Computed values

With ωB97M-V/SMD//B3LYP-D4 with 12 explicit outer waters, we obtain for [MnCl2(H2O)4] in aqueous solution (octahedral, sextet) a net IAO charge on the outer-sphere waters of 0.15 e.

With ωB97M-V/SMD//B3LYP-D4 with 12 explicit outer waters, we obtain for the aqueous [AuCl3(OH)]⁻ ion (square planar, singlet) a net IAO charge on the outer-sphere waters of -0.20 e.

Calculations on the aqueous [Mg(NH3)(OH)(H2O)4]⁺ ion (octahedral, singlet) with ωB97M-V/SMD//B3LYP-D4 with 12 explicit outer waters yield a net IAO charge on the outer-sphere waters of 0.06 e.

Calculations on aqueous [Ru(C7H6N2)(H2O)5]³⁺ (octahedral, doublet, ligand bound by 1 ring N, protonated at ring N; ligand, in any protonation state: benzimidazole) with ωB97M-V/SMD//B3LYP-D4 with 12 explicit outer waters yield a net IAO charge on the outer-sphere waters of 0.90 e.

With ωB97M-V/SMD//B3LYP-D4 with 12 explicit outer waters, we obtain for aqueous [Co(CH2N5)(OH)(H2O)3] (trigonal bipyramidal, quartet, ligand bound by 1 ring N; ligand, in any protonation state: 5-aminotetrazolate) a net IAO charge on the outer-sphere waters of -0.11 e.

Calculations on the aqueous [BiCl(OH)(H2O)4]⁺ ion (pentagonal pyramidal, singlet) with ωB97M-V/SMD//B3LYP-D4 with 12 explicit outer waters yield a net IAO charge on the outer-sphere waters of 0.23 e.

Calculations on aqueous [MoO2Cl(OH)(H2O)2] (octahedral, singlet) with ωB97M-V/SMD//B3LYP-D4 with 12 explicit outer waters yield a net IAO charge on the outer-sphere waters of 0.28 e.

With ωB97M-V/SMD//B3LYP-D4 with 12 explicit outer waters, we obtain for [Ge(C3H4O3)(OH)2(H2O)] in aqueous solution (trigonal bipyramidal, singlet, ligand bound by 1 alcohol O and 1 carboxyl O; ligand, in any protonation state: L-lactate) a net IAO charge on the outer-sphere waters of 0.17 e.

With ωB97M-V/SMD//B3LYP-D4 with 12 explicit outer waters, we obtain for the aqueous [Hf(C6H4O2)(OH)3(H2O)]⁻ ion (octahedral, singlet, ligand bound by 2 phenolic O; ligand, in any protonation state: catecholate) a net IAO charge on the outer-sphere waters of -0.33 e.

With ωB97M-V/SMD//B3LYP-D4 with 12 explicit outer waters, we obtain for aqueous [Mn(C3H4N2)(OH)(H2O)4]⁺ (octahedral, sextet, ligand bound by 1 ring N, protonated at ring N; ligand, in any protonation state: imidazole) a net IAO charge on the outer-sphere waters of 0.09 e.

Calculations on [In(NH3)6]³⁺ dissolved in water (octahedral, singlet) with ωB97M-V/SMD//B3LYP-D4 with 12 explicit outer waters yield a net IAO charge on the outer-sphere waters of 0.29 e.

Calculations on the aqueous [TiF2(H2O)4]⁺ ion (octahedral, doublet) with ωB97M-V/SMD//B3LYP-D4 with 12 explicit outer waters yield a net IAO charge on the outer-sphere waters of 0.46 e.